DFT results

We ran GGA-PBEsol on Sc3ZrC3 (space group I4_132, cubic) (remark: the magnetic order is undecided) and found that its largest atom-resolved magnetic moment is 0.06 μ_B, its saturation magnetization is 0.10 T and its Fermi-level spin polarization magnitude is 36 %.